Calculated properties

According to DD-PBE0 on HSE06 geometries, manganese at an interstitial site in zinc-blende Si$_{0.5}$Ge$_{0.5}$ (ordered alloy, paramagnetic S = 3/2 centre, net charge 0, ~C3v) (remark: the ground state is unsure) has a sum of Ge atomic spin populations of -0.15 electrons, a sum of Mn atomic spin populations of 3.16 electrons and a sum of Si atomic spin populations of -0.01 electrons.
At the HSE06 level, a beryllium-for-zirconium substitution in monoclinic zirconium oxide (charge -1, spin 1/2, about C1 symmetry, nucleus: Zr with 7 O at 2.04 to 2.27 Å, 2.27 Å from the atom with the most spin) (remark: this charge is never the stable one; the isotropic part lacks core polarization) shows an axial hyperfine parameter b of ⁹¹Zr (defined by A∥ = a + 2b) of 0.52 MHz.
At the HSE06 ΔSCF on r2SCAN geometries level, a Ga atom (neighbours O at 1.75, 1.79 and 1.83 Å; nearest metal Zn at 2.59 Å; 2.38 Å from the defect) at an O vacancy (charge +2; the missing O was bonded to 2 In and 1 Ga; nearest metals Ga at 2.4 Å, In at 2.4 Å, In at 2.4 Å, Zn at 3.0 Å and In at 3.6 Å) in amorphous mixed oxide of indium, gallium and zinc in the atomic proportions 1:2:1 (remark: not checked against measurements; a learned potential made the glass; without the cell's charged background, about 0.2 eV higher per unit of positive charge) shows a core-electron binding energy shift ΔCEBE of Ga 2p from the Ga mean in the defect-free film of 1.26 eV.
According to PBEsol, random substitution of silicon by aluminum in nickel monosilicide (Pnma, orthorhombic) (Si-site fraction 12%, overall site fraction 6.2/100) has an electronic density of states at the Fermi energy, N(E$_{F}$) of 0.24 states/(eV atom).
According to HSE06 ΔSCF on r2SCAN geometries, a vanadium-for-germanium substitution in rutile germanium oxide (charge +1, atom: O with 1 V at 1.85 Å and 2 Ge at 1.92 to 1.95 Å, 1.9 Å from the defect) (remark: such values missed their lab check) has an O 1s BE shift vs. pristine crystal of 0.23 eV.
At the HSEsol level, Cd on Ga's site next to S on N's site in wurtzite GaN (P63mc) (in its lowest form at each charge) (remark: not checked against measurements) shows a relaxation volume ΔV$_{rel}$ of the 0 charge state of 19.2 Å3, a slope of the defect formation energy versus biaxial strain in the (001) plane (tensile positive) for charge state 0 of -363 meV/%, a minimum ∂E$_{form}$/∂ε over orientations, uniaxial tension along [100] with lateral relaxation, charge state 0 of -143 meV/% and a strain derivative of the defect formation energy for uniaxial stress along [100] (tensile strain positive), charge state 0, maximum over defect orientations of -111 meV/%.
At the r2SCAN with HSE06 band edges + a polaron self-interaction correction level, a lithium-for-gallium substitution in ordered Ga$_{0.125}$Al$_{0.875}$N (Cm, monoclinic) (chemically ordered alloy) (remark: the host's gap may be too narrow) shows an ε(-/2-) − E$_{v}$ of 2.16 eV and an E$_{c}$ − ε(-/2-) of 3.07 eV.
At the HISS level, a Ga DB backed by three N atoms near the interface of SiO$_{2}$ with the polar faces of Al$_{0.25}$Ga$_{0.75}$N (0.6 Å into the Al0.25Ga0.75N from interface 1, the metal face, (0001), of Al0.25Ga0.75N against SiO2, total charge 0, reaction: among the atoms of Ga-H + HCl, a step that breaks Ga-O, Ga-H and Cl-H and forms Al-Cl and H-H) (remark: one path at one site in one model; an end point may not be fully relaxed; may include a change elsewhere in the stack; the path dips below its end; not checked against measurements) shows a reaction energy, ΔE of -1.38 eV.
At the r2SCAN + Kubo-Greenwood on PBEsol geometries level, disorder due to antisite defects in vanadium trialuminide (I4/mmm, tetragonal) (D0₂₂ lattice, degree of long-range order 0.00 (1 ordered, 0 fully disordered), ferromagnetically initialized, without thermal displacements, directional average) (remark: not checked against measurements; some moments ended antiparallel, which may not be the lowest order; a cell changed shape, which a film might not allow; this functional tends to overestimate metals' moments) shows a single-spin-channel residual resistivity ρ$_{0}$ (spin parallel to the initial magnetisation) of 300 micro-ohm cm and a residual electrical resistivity of the down-spin subband alone (initial moments taken as spin up) of 280 micro-ohm cm.
According to r2SCAN+rVV10, Ta(NMe2)5 adsorbed on hydroxylated wurtzite ZnO(0001), with 5.6 bridging OH per nm² (molecular adsorption, coverage 0.92 nm⁻²) (remark: the slab has an unscreened polarization field; a bond of the surface opens) has a Bader net charge on the adsorbed molecule or its fragments of -0.02 e and a vacuum energy level shift on adsorption of 0.93 eV.
At the LAK on r2SCAN geometries level, an O atom (bonded to 1 In and 2 Ga; 3.83 Å from the defect) at interstitial H (charge -1; as a hydroxyl; nearest metals Ga at 2.2 Å, Ga at 2.3 Å, Ga at 2.3 Å, Ga at 2.6 Å and Ga at 2.7 Å) in amorphous ternary oxide containing indium and gallium in a mole ratio of 1 to 5 (remark: such values missed their lab check; a learned potential made the glass; metals trap two of the electrons, and in HSE06 such forms are almost never as stable as charge +1; includes a lasting rearrangement of the glass) shows a C_Q(¹⁷O) of 5.31 MHz.
According to HSE06-D3(BJ)//r2SCAN+rVV10, the reaction O-H* + GeI4 → O-GeI3* + HI (first ligand exchange) on monoclinic HfO$_{2}$($\bar{1}$11) hydroxylated to 2.3 terminal OH/nm² and 2.3 bridging OH/nm² (periodic cell with a 1.31 nm² cross section) has a theoretical thin-slab band gap including surface states before the reaction of 5.93 eV, an energy of the slab's highest occupied state with respect to vacuum prior to reaction of -7.75 eV, an E$_{LUMO}$ of the slab vs. vacuum (before the step) of -1.82 eV, a theoretical thin-slab band gap including surface states after the reaction and removal of any gaseous product of 3.74 eV, a vacuum-referenced highest occupied level of the reacted slab once any volatile product has desorbed of -7.40 eV and an energy of the slab's lowest unoccupied state relative to the vacuum level after reaction and removal of any gas-phase product of -3.66 eV.
At the PBEsol ΔSCF on r2SCAN+rVV10 geometries level, an O atom (in C10H10O3Sc; bonded to C and O; accepting an H bond from O; one of 2 alike) of the adsorbed product of the step O-Sc(C5H5)2* + O3 → O-Sc(C5H5)(C5H5O3)* (earlier: ScCp3 binds at O-H and loses Cp as CpH) on α-cristobalite SiO2(101) with 4.9 single silanols per nm² (coverage 0.61 per nm²) (remark: not checked against measurements; the product may have lower forms; less sure, as electrons probably drifted into a level that the hole pulls down) shows an O 1s BE shift (reference: O attached to O in O$_{3}$ vapor) of -3.01 eV.
According to r2SCAN+rVV10, a wurtzite Al$_{0.67}$Sc$_{0.33}$N(0001) film sandwiched between two Mo(110) electrodes under short-circuit boundary conditions (8 cation planes thick, ordered alloy with zigzag chains of the rarer cation, bcc Mo strained to fit the film, single domain, with 1/3 O added for each outermost cation at its top interface, polarized away from the top interface) (remark: not checked against measurements; an interface reacted) has an out-of-plane E-field in the film (negative if depolarizing) of 0.0 MV/cm.
At the HSE06 ΔSCF on r2SCAN+rVV10 geometries level, a C atom (in CHO2; bonded to H and 2 O) of reacted HCOOH (split into CHO2 (on Ga) and H (on O)) on hydroxyl-terminated beta-Ga$_{2}$O$_{3}$ (010) surface carrying 5.8 OH/nm² at terminal sites and 5.8 OH/nm² at bridging sites (adsorption density 0.73 nm⁻²) (remark: its lab check passed, but had no case like this; other products may be lower; less sure, as electrons probably drifted into a level that the hole pulls down) shows a C 1s binding energy (referenced to the vacuum level of the adsorbate-free surface, calibrated to one measured line) of 294.03 eV.
At the r2SCAN+rVV10 level, NMe3 adsorbed on Si(111), with one H on each top Si atom (molecular adsorption, coverage 0.87 nm⁻²) (remark: not checked against measurements) shows an adsorption energy (negative if bound) of -0.30 eV.
At the level of a mean-field microkinetic model on r2SCAN+rVV10//rev-vdW-DF2 (worse than guessing on published processes), W growth on W(110) by thermal ALD, half-cycle A: W(CO)$_{6}$, half-cycle B: O$_{2}$ (doses: 10 Pa for 2 s then 100 Pa for 10 s, with 5 s purges) (remark: this model missed its lab check; the growth of metal is probably false, as such processes give oxides; the model has no sink for the precursor's carbon, so any that stays limits growth; saturation is unsure, as dense layers rebuild the surface; self-limited growth, with solid WO2 favoured) shows a net GPC (W, 300 °C) of 2.8 atoms/nm² and a net GPC (W, 400 °C) of 3.2 atoms/nm².
At the r2SCAN on HSE06 geometries level, Si on Y's site next to Zr on Y's site in cubic Y2O3 (Ia-3) (charge +1, spin 1/2, on the Y site with 6 O at a mean 2.28 Å and the Y site with 6 O at a mean 2.28 Å, about C1 symmetry, nucleus: Si with 4 O at 1.66 to 1.69 Å, part of the defect, 3.84 Å from the atom with the most spin) (remark: this charge is never the stable one; the isotropic part lacks core polarization) shows a Si-29 contact hyperfine constant of -23.5 MHz and an axial component b of the ²⁹Si hyperfine tensor (A∥ = a + 2b) of -0.91 MHz.
At the r²SCAN level, an O atom (bonded to 1 In, 1 Ga and 2 Zn; 3.52 Å from the defect) at interstitial H (charge -1; as a hydroxyl; nearest metals In at 2.7 Å, Zn at 2.7 Å, Ga at 2.8 Å, Zn at 2.8 Å and Zn at 3.3 Å) in amorphous mixed oxide of indium, gallium and zinc in the atomic proportions 5:1:6 (remark: such values missed their lab check; a learned potential made the glass; it may ionize in a larger cell; metals trap two of the electrons, and in HSE06 such forms are almost never as stable as charge +1) shows a C_Q(¹⁷O) of -2.04 MHz and a η$_{Q}$ of 0.80.
At the r²SCAN level, a hydroxyl's O at interstitial H (charge -1; with two electrons trapped on metals) in amorphous In-Ga oxide (In:Ga = 1:2) (remark: such values missed their lab check; a learned potential made the glass; some sites may ionize in a larger cell; some sites aren't minima in HSE06; most sites include a lasting rearrangement of the glass; most sites are probably less stable than at charge +1) shows a mean magnitude of the ¹⁷O quadrupolar coupling constant C_Q over the 4 sites coordinated by 2 In and 1 Ga of 5.02 MHz, a mean magnitude of the ¹⁷O quadrupolar coupling constant C_Q over the 11 sites coordinated by 1 In and 1 Ga of 6.20 MHz and a mean magnitude of the ¹⁷O quadrupolar coupling constant C_Q over the 7 sites coordinated by 1 In and 2 Ga of 4.46 MHz.
At the r²SCAN level, a complex of a nitrogen-for-oxygen substitution and a nitrogen-for-oxygen substitution in zircon (ZrSiO$_{4}$) (most stable configuration of each charge state) (remark: the pair may not be bound; not checked against measurements) shows a lowest diagonal component of the elastic dipole tensor in its principal axes, for charge state -2 and a Fermi level at the valence band edge (positive if it swells the crystal) of 8.8 eV, an intermediate principal value of the elastic dipole tensor (positive = expansive) for charge state -2, Fermi level at the VBM of 9.5 eV and a highest elastic dipole principal value for the defect with charge -2, Fermi level at the top of the valence band (expansion positive) of 15.6 eV.
At the r2SCAN+rVV10 level, the reaction W-O + NH3 → W-NH2 + H-O of one molecule with one W-O bond in WO$_{3}$ with an amorphous structure (typical site: r(W–O) = 1.7 Å, attacked W bonded to 5 O, leaving O bonded to 1 W) (remark: not checked against measurements; a learned potential made the glass; its cells are open ones, with large voids; the search is unsure in glasses with a metal) shows an E(pre-reaction complex) − E(empty glass) − E(free molecule) of -1.29 eV.
At the HSE06 on r2SCAN geometries level, the recoil ejection of H from the surface of bare p(2×2) buckled-dimer (100) surface of germanium modified by adding 4.7 HF per square nanometer (primary knock-on atom H, 0.16 Å deeper than the outermost atom, 1 H–Ge bond to the slab, directed along the normal toward vacuum, 1.28 nm² cell, 0 K) (remark: the same calculation in r2SCAN missed its lab check on differences between elements' cohesive energies) shows a neutral H removal energy at frozen geometry of 3.25 eV.
According to RPBE, manganese at the Σ19 (331)[1$\bar{1}$0] symmetric tilt grain boundary in fcc copper (0.9 at/nm² of solute) (remark: the same calculation in r2SCAN missed its lab check) has an E$_{seg}$ at the most stable site (reference: most stable site in bulk Cu, negative = bound) of -0.15 eV.
At the optB88-vdW//rev-vdW-DF2 level, the surface reaction AlH(CH$_{3}$)$_{2}$* → Al(CH$_{3}$)$_{2}$* + H* over Al$_{3}$Sc(111) (Al/Sc termination) at a Me-amd coverage of 2.5 per nm² (2.03 nm² cell, Me-amd: N,N'-dimethylacetamidinate) (remark: this method puts whole depositions too far uphill) shows a surface reaction energy ΔE, each adsorbate in its own cell of -0.23 eV.
At the HSE06 level, defect complex of an oxygen vacancy and an added nitrogen atom near the a-Al$_{2}$O$_{3}$/a-InGaZnO$_{4}$ heterointerface (0.2 Å into the a-InGaZnO$_{4}$ from interface 1) (remark: one site in one model; shallow levels aren't counted; the defect moves or rebonds away from this site; includes a wider rearrangement of the stack; a more oxidized form may be more stable; its depth differs with its charge) shows a q(E$_{F}$ = E$_{VBM}$), a-InGaZnO$_{4}$ of 5 e.
According to transition-state theory on r2SCAN+rVV10, the reaction O-H* + SiH2Cl2 → O-SiH2Cl* + HCl (first ligand exchange) on chlorinated α-Al$_{2}$O$_{3}$(0001) surface: 5.1 terminal Cl per nm², 5.1 bridging OH per nm² (periodic cell with a 1.37 nm² cross section) (remark: this method missed its lab check on barriers) has a log10 of the first-order rate constant in s⁻¹ for barrier crossing from the adsorbed state at 300 °C of -7.1 and a log10 of the first-order rate constant in s⁻¹ for barrier crossing from the adsorbed state at 400 °C of -4.4.
At the PBEsol level, a cobalt-for-boron substitution in boron nitride (F$\bar{4}$3m, cubic) (neutral defect with 2 unpaired electrons) (remark: rough, as its electronic state depends on the k-points; the force constants are rough; sensitive to a small gap between the defect's levels) shows a Co–N bond-stretching force constant (4 nearest N neighbours) of 20.9 eV/Å².
According to r2SCAN+rVV10 on rev-vdW-DF2 geometries, an ordered monolayer of the alkyne C12H5F17 (R-C≡CH → RCC* + ½ H2, R = 1H,1H,2H,2H-perfluorodecyl) on clean TiN(100) surface (remark: not checked against measurements; a small difference, which magnifies errors) has a ΔE$_{rxn}$ per additional molecule for a coverage change from 2.80 to 3.20 nm⁻² (exothermic if negative) of -1.3 eV and a ΔE$_{rxn}$ per additional molecule for a coverage change from 3.20 to 3.74 nm⁻² (exothermic if negative) of -1.2 eV.
According to r²SCAN, an extra Ag atom in amorphous GeSe2 (charge +1, mean over cells) (remark: a learned potential made the glass) has an atoms-in-molecules charge of Ag at the migration TS of 0.41 e, a total magnetic moment at the transition state of migration of 0.0 μB, a closest-atom distance from Ag in the transition-state configuration for migration of 2.63 Å and a transition-state strain energy of the glass matrix for migration of 0.20 eV.
According to G0W0@ωB97X-D3(BJ)//ωB97X-D3(BJ), gaseous GeH2(NMe2) (name: (dimethylamido)dihydridogermanium) (remark: not checked against measurements) has a binding energy of occupied level 13, counted from the highest, with levels of like energy grouped of 18.0 eV, a binding energy of occupied level 14, counted from the highest, with levels of like energy grouped of 20.7 eV, a binding energy of occupied level 15, counted from the highest, with levels of like energy grouped of 23.2 eV and a binding energy of occupied level 16, counted from the highest, with levels of like energy grouped of 27.8 eV.
According to HSE06 (partly with r2SCAN force constants) + T-matrix and Boltzmann transport, an iron-for-carbon substitution in 4H-carborundum (4H polytype, charge +1 on a k C site, 1 unpaired electron, Fe moved off the lattice site to sit like an interstitial by a vacancy, no scattering by free carriers, N$_{d}$ = 1×10²⁰ cm⁻³) (remark: the same calculation in r2SCAN missed its lab check on dopants that give free carriers; leaves out scattering by the defect's spin or reorientation; from a small supercell, whose images affect the defect strongly) has a mean rate of pure mass-difference scattering of phonons by defects at 2 THz of 0.19 ns⁻¹, a mean rate of pure mass-difference scattering of phonons by defects at 3 THz of 1.1 ns⁻¹, a mean rate of pure mass-difference scattering of phonons by defects at 4 THz of 4.7 ns⁻¹, a mean rate of pure mass-difference scattering of phonons by defects at 6 THz of 61 ns⁻¹, a mean rate of pure mass-difference scattering of phonons by defects at 8 THz of 120 ns⁻¹ and a mean rate of pure mass-difference scattering of phonons by defects at 12 THz of 49 ns⁻¹.